compound  case  method  remark  result
beta-Si₃N₄  missing Si atom (VSi), charge -3, spin 1/2, about Cs symmetry, nucleus: N with 2 Si at 1.66 Å, 2.64 Å from the atom with the most spin  r2SCAN on HSE06 geometries  in a test radical the isotropic part was over 25% off the all-electron value  isotropic ¹⁴N hyperfine coupling a 43.7 MHz; axial ¹⁴N hyperfine coupling b (A∥ = a + 2b) 7.19 MHz
Al1 N1  Mg-for-Al substitution (MgAl), charge 0, spin 1/2, about C3v symmetry, nucleus: N with 3 Al at 1.84 to 1.88 Å and 1 Mg at 1.99 Å, 3.33 Å from the atom with the most spin, mean of 3 alike  DD-PBE0 on HSE06 geometries  -  isotropic ¹⁴N hyperfine coupling a 1.36 MHz; axial ¹⁴N hyperfine coupling b (A∥ = a + 2b) 2.10 MHz; net spin on the atom (in its Voronoi cell) 0.038 electrons
Ga1 N1  interstitial N (Nᵢ), charge +1, spin 1, about Cs symmetry, nucleus: N with 4 Ga at 1.90 to 1.96 Å, 2.85 Å from the atom with the most spin, mean of 2 alike  HSE06  -  isotropic ¹⁴N hyperfine coupling a 3.33 MHz; axial ¹⁴N hyperfine coupling b (A∥ = a + 2b) 0.84 MHz; net spin on the atom (in its Voronoi cell) 0.029 electrons; net s spin on the atom (in its PAW sphere) 0.003 electrons; net p spin on the atom (in its PAW sphere) 0.019 electrons